InP, In on the P site (In_P), net charge +1, spin state S = 3/2, defect symmetry ~Td
functional: DFT-HSE06
total spin-up minus spin-down population of the In atoms: 1.99 electrons
total spin-up minus spin-down population of the P atoms: 1.01 electrons

bixbyite In2O3 in Ia-3, Mo on In's site next to N on O's site, charge +1, spin 1/2, on the In site with 6 O at a mean 2.19 Å, about C1 symmetry
functional: r²SCAN on HSE06 geometries
total spin-up minus spin-down population of the In atoms: 0.03 electrons
total spin-up minus spin-down population of the Mo atoms: 0.86 electrons
total spin-up minus spin-down population of the N atoms: -0.06 electrons
total spin-up minus spin-down population of the O atoms: 0.17 electrons